Experiment gives Pb0.5Sr0.5TiO3 (alloy) an optical gap of 3.55 eV (film). When SrPbTi2O6 (space group Fm-3m) (on the lattice of SrCaTi2O6) is calculated with GGA-PBE, the theoretical bandgap energy is 1.96 eV.
When Cu1 Hf3 (space group #221) is calculated with MS2, the theoretical bandgap energy is 0.00 eV.
We ran GGA-PBE on Ba2SrTi3O9 (space group Cmmm) (-1.2% uniaxial strain along [010]) and found that its theoretical bandgap energy is 1.77 eV.
In the lab, unstrained Ga2 La1 (P6/mmm) shows a band gap of 0 eV (a metal, no gap). We ran GGA-PBEsol on Ga2 La1 (space group #191) (+1.5% biaxial strain in the (0001) plane) and found that its theoretical bandgap energy is 0.00 eV.
We ran GGA-PBEsol on NaGaSe2 (space group I4/mcm) (on the lattice of NaGaTe2) and found that its theoretical bandgap energy is 1.30 eV.
Measurements on AgAsSe2 (rocksalt (B1), Fm-3m) at ambient pressure find a band gap of 0.9 eV. When AgAsSe2 (space group R-3m) (at 1.5 GPa) is calculated with r2SCAN+D3(BJ), the theoretical bandgap energy is 0.00 eV.
We ran HSE06@PBE on Be4 O7 Te1 (space group #216) (-0.5% biaxial strain in the (111) plane) and found that its theoretical bandgap energy is 3.35 eV.
When Cr3 Hf2 N5 (space group #139) is calculated with GGA-PBE (remark: not the ground state), the theoretical bandgap energy is 0.00 eV.